| formula | symmetry | system | method | remark | energy of substitution [eV] |
|---|---|---|---|---|---|
| tetragonal ordered Zr2Ga0.5Al0.5 | P4/mcc, #124 | Pb_Ga, 1 of 4 replaced | SCAN+rVV10 | doubtful: it includes the strain energy of another functional's geometry | 0.5 |
| Ag3SiF7 | Cm | Pb substituting for Ag (3-fold site), 1 in 9 | DFT (LDA) | doubtful: it includes the strain energy of another functional's geometry | -1.8 |
| tetragonal Pb3O4 | P42/mbc, #135 | Ag_Pb (6-fold site), 1 of 12 replaced | DFT-PBEsol | - | 3.5 |
| stannite Cu2HgSiTe4 | I-42m, #121 | Pt_Si, 1 of 5 replaced | optB86b-vdW | doubtful: it includes the strain energy of another functional's geometry | 0.5 |